Computed values

| Crystal | Space group | System | Method | avg. NN distance rNN [Å] | Film thickness (nucleus to nucleus) [Å] | Shortest interatomic contact [Å] |
|---|---|---|---|---|---|---|
| AgCuZn2 | P4/mmm | (110) surface, 8.5 Å film | DFT-PBE | 2.591 | 6.452 | 2.511 |
| In2TeS | Pmn21 | (100) surface, 6.3 Å film | DFT-PBEsol | 2.596 | 4.813 | 2.373 |